r2SCAN, averaged at 300 K run on AsGeMoTe2 in P-3m1 finished: average hole effective mass = 2.02 m0
r2SCAN meta-GGA run on TaH in P6222 finished: total magnetic moment per atom = 0.00 μB/atom
r2SCAN meta-GGA run on Ga2InNi3 in P6/mmm finished: ρ = 8.06 g/cc, energy relative to the most stable decomposition products = -1 meV per atom, atomization energy per atom = 4.02 eV atom⁻¹, DOS at E_F = 0.45 per eV per atom
DFT (PBEsol) run on L10 HgTi in P4/mmm (remark: the magnetic order is undecided) finished: max. atomic moment = 0.43 Bohr magnetons, saturation magnetisation μ_0M_s = 0.18 T, magnitude of the spin polarization at the Fermi level = 22 %, energy of the lowest non-ferromagnetic order relative to the ferromagnetic state = 2 meV per magnetic atom